Compound, Space group, System, Theory, Remark, Result
the reaction Ru(C6H6)(chd)* → Ru(chd)* + C6H6* on Ru(0001) precovered with 1.3 chd per nm², -, "1.59 nm² cell, chd: 1,3-cyclohexadiene", harmonic transition-state theory on optB88-vdW//rev-vdW-DF2, "the same calculation in rev-vdW-DF2 missed its lab check on clean surfaces' barriers; the search may have missed a lower arrangement of the layer; the path may rise further; only an estimate, as no saddle converged; may be too fast, as any rise to the separated fragments isn't counted", log10 of the forward rate constant in s⁻¹ (200 °C) 3.2; log10 of the forward rate constant in s⁻¹ (300 °C) 4.9; log10 of the forward rate constant in s⁻¹ (400 °C) 6.0
fluorinated α-Al₂O₃ (0001) surface with an F coverage of 10.2 nm⁻², -, "reaction Al* + 3 F* + 3 HBr(g) → Al vacancy + AlBr3(g) + 3 HF(g) at a top Al atom (originally bonded to 3 F and 3 O), surface: rebuilt, cell area: 1.37 nm²", rev-vdW-DF2//r2SCAN+rVV10, "r2SCAN+rVV10 missed its lab check on which materials etch; the starting site has a lower form; the surface has many rebuilt forms, and lower ones may exist", overall reaction energy per atom removed 4.76 eV
amorphous SiO₂ with 4.1 OH/nm², -, "reaction O-H* + Hf(MeCp)2Me2 → O-Hf(MeCp)2Me* + CH4 (Hf(MeCp)2Me2 = dimethylbis(methylcyclopentadienyl)hafnium) at a full inhibitor layer of acetic acid (bound by AcOH + OH* → C2H3O2* + H2O; 3.4 per nm²), less one molecule per cell,, cell footprint 1.45 nm², gas pressure set to 10 Pa", transition-state theory on HSE06-D3(BJ)//r2SCAN+rVV10, not checked against measurements; an unconfirmed saddle; one patch of a glass that a learned potential made; the separated products may be too high; the slab has a lower form; with estimated vibrations, "log10 of the net rate per site in s⁻¹, ignoring competing reactions (150 °C) -2.5; log10 of the net rate per site in s⁻¹, ignoring competing reactions (250 °C) -2.6; log10 of the net rate per site in s⁻¹, ignoring competing reactions (350 °C) -2.7"
hexagonal La₂O₃, P-3m1, "oxygen-site vacancy, O site, CN = 6 (La), d_avg = 2.73 Å, M = 0 μB (q = +2), 1 μB (q = +1), metastable at q = +2", HISS, this method missed its lab check, transition level above valence band (+2/+1) 3.59 eV; transition level below conduction band (+2/+1) 2.30 eV
amorphous InGaZnO4, -, "O atom (bonded to 2 In, 1 Ga and 1 Zn; 3.48 Å from the defect) at interstitial H (charge +1; as a hydroxyl; nearest metals Zn at 2.3 Å, Zn at 2.4 Å, Zn at 2.5 Å, In at 2.5 Å and In at 2.7 Å)", LAK on r2SCAN geometries, such values missed their lab check; a learned potential made the glass, quadrupole coupling C_Q of ¹⁷O 1.43 MHz
amorphous In-Ga-Zn oxide (In:Ga:Zn = 2:2:1), -, "Ga atom (bonded to 5 O; 2.97 Å from the defect) at interstitial H (charge -1; as H on metal; nearest metals In at 2.0 Å, Ga at 2.1 Å, In at 2.2 Å, Ga at 2.6 Å and Ga at 3.0 Å)", LAK on r2SCAN geometries, "such values missed their lab check; a learned potential made the glass; usually not the lowest form at this charge; the sign means little, as η is near 1", quadrupole coupling C_Q of ⁷¹Ga -7.1 MHz
wurtzite AlN, -, "calcium atom occupying an aluminum lattice site, net magnetization 1 μB (q = 0), 0 μB (q = -1)", DD-r2SCAN, "such barriers missed their lab check, and real ones can be far lower", Marcus capture barrier (hole capture at charge -1) 0.14 eV
"Si(100)-2×1:H, with a single H on every dimer atom", -, "reaction Si-H* + SiHCl3 → Si-SiHCl2* + HCl, simulation cell cross-section 1.18 nm²", rev-vdW-DF2//r2SCAN+rVV10, r2SCAN+rVV10 missed its lab check on barriers, activation barrier (from the adsorbed state) 1.80 eV; transition-state energy (relative to the separated reactants) 1.49 eV